Simulation summary

At the r2SCAN meta-GGA level, the (001) surface of PbZrF6 (Cmme) (ending in Pb over 4 F, from the bulk band edges) shows a conduction band minimum below the vacuum level of 0.66 eV. At the r2SCAN with HSE06 band edges level, interstitial O in MgZn3O4 (Cm) (remark: further charges may be stable) shows a (0/2-) CTL above the VBM of 2.70 eV and a (0/2-) CTL below the CBM of 0.38 eV. According to r2SCAN meta-GGA, the (101) surface of Cr3C2 (Pnma) (ending in C over Cr, Cr and CrC) has an outward relaxation of surface C atoms relative to the slab center of -0.46 Å. According to r2SCAN with HSE06 band edges, Na on the Ca site (NaCa) in cubic CaF₂ (remark: further charges may be stable) has a number of unpaired electrons per defect of charge 0 of 1 and a number of unpaired electrons per defect of charge -1 of 0.00.